Task: estimate the transition-state theory on RPBE with PBEsol's prefactor result for an Y adatom on Ru(101̄0) (remark: the same calculation in r2SCAN+rVV10 missed its lab check on barriers; the program warned about an electronic state; the slab's magnetism may be an artefact).
Answer: rate per path of hopping in the second easiest direction (25 °C) 2.3e-06 s⁻¹, rate per path of hopping in the second easiest direction (100 °C) 0.0081 s⁻¹, rate per path of hopping in the second easiest direction (250 °C) 90 s⁻¹ and rate per path of hopping in the second easiest direction (400 °C) 16000 s⁻¹